tetragonal FeNiPt₂ (space group I4/mmm) by r2SCAN meta-GGA => sizes of spin moments (with spin-orbit coupling, Fe) 3.39 μB, sizes of spin moments (with spin-orbit coupling, Ni) 0.90 μB, sizes of spin moments (with spin-orbit coupling, Pt) 0.40 μB, net spin moment (with spin-orbit coupling) 4.91 μB per formula unit
glaserite-type K₃O₈V₂Yb by r2SCAN meta-GGA => sizes of spin moments (with spin-orbit coupling, Yb) 0.86 μB, net spin moment (with spin-orbit coupling) 0.91 μB per formula unit